Simulation summary

When the reaction Ge-Se + HF → Ge-F + H-Se of one molecule with one Ge-Se bond in GeSe (amorphous) (at one 2.4 Å bond picked for a low product, with the attacked Ge bonded to 4 Se, and the leaving Se to 2 Ge at an angle of 94° to the bond, in the product) is calculated with r2SCAN+rVV10 (remark: a learned potential made the glass), the Bader charge on the attacked Ge atom is 1.37 e, the Bader charge on the leaving Se atom is -0.22 e, the net atomic charge of the molecule's F from Bader analysis is -0.74 e and the QTAIM charge of the transferred H atom is 0.01 e.

When the reaction Ge-Se + H2 → Ge-H + H-Se of one molecule with one Ge-Se bond in amorphous GeSe2 (at one 2.4 Å bond picked for a low product, with the attacked Ge bonded to 4 Se, and the leaving Se to 2 Ge at an angle of 79° to the bond, with the molecule beside it, before it reacts) is calculated with r2SCAN+rVV10 (remark: a learned potential made the glass), the Bader charge on the attacked Ge atom is 0.98 e, the Bader charge on the leaving Se atom is -0.51 e, the Bader charge on the attacking H atom of the molecule is -0.04 e and the QTAIM charge of the transferred H atom is 0.01 e.